Calculated properties

Compound	System	Method	Remark	ΔBE(Al 2p) vs. defect-free bulk [eV]
corundum (Al₂O₃)	oxygen–hydrogen complex (Oᵢ–Hᵢ), charge -1, atom: Al with 7 O at 1.87 to 2.26 Å, 1.9 Å from the defect	PBEsol ΔSCF on r2SCAN geometries	such values missed their lab check, which had only other elements	-0.34